Calculated properties

Li2CdGe (Fm-3m), structure optimized with r2SCAN by PBEsol (remark: the lattice has imaginary phonons at 295 K in one or more functionals) -> average Fermi velocity 9.93 ×10⁵ m/s
C14 HfAl2 (P63/mmc), structure optimized with r2SCAN by LAK -> average Fermi velocity 4.37 ×10⁵ m/s
cubic CsAuCl3, structure optimized with r2SCAN by r2SCAN + spin-orbit coupling (remark: without dispersion, so weakly bound layers or chains may lie too far apart) -> average Fermi velocity 8.74 ×10⁵ m/s
LuNiGa (Pnma), r²SCAN geometry, b < a < c setting by r2SCAN + spin-orbit coupling -> average Fermi velocity 4.28 ×10⁵ m/s
SrAl2Si2 (P-3m1), structure optimized with r2SCAN by HSE06 (remark: its Fermi surface is small, so slight doping could change this greatly) -> average Fermi velocity 3.30 ×10⁵ m/s
alpha-ZrSi (Pnma), r2SCAN structure, axes b < c < a by r2SCAN -> average Fermi velocity 5.18 ×10⁵ m/s
YNi4As2 (P42/mnm), r2SCAN structure by HSE06 -> average Fermi velocity 4.06 ×10⁵ m/s
CaIr2B2 (Fddd), r2SCAN-relaxed structure, a < b < c by r2SCAN + spin-orbit coupling -> average Fermi velocity 4.77 ×10⁵ m/s
Ca2Ir2Si (C2/c), r2SCAN-optimized geometry with lattice parameters b < c < a by PBEsol -> average Fermi velocity 4.59 ×10⁵ m/s
CaZnGe (P63/mmc), structure optimized with r2SCAN by PBEsol -> average Fermi velocity 4.56 ×10⁵ m/s
Lu5Ir2 (C2/c), r2SCAN-optimized geometry with lattice parameters b < c < a by r2SCAN -> average Fermi velocity 2.28 ×10⁵ m/s
SrHgPb (P63mc), structure optimized with r2SCAN by r2SCAN + spin-orbit coupling -> average Fermi velocity 4.76 ×10⁵ m/s
KZrS2 (R-3m), r2SCAN structure by r2SCAN + spin-orbit coupling (remark: the lattice has imaginary phonons at 295 K in one or more functionals) -> average Fermi velocity 5.40 ×10⁵ m/s
TaNiB2 (Pnma), r²SCAN geometry, b < a < c setting by PBEsol -> average Fermi velocity 4.19 ×10⁵ m/s
ZrPdSb (Pnma), r2SCAN structure, axes b < a < c by LAK -> average Fermi velocity 3.65 ×10⁵ m/s
MnP-type PtGe (Pnma), r2SCAN structure, axes b < a < c by PBEsol -> average Fermi velocity 7.16 ×10⁵ m/s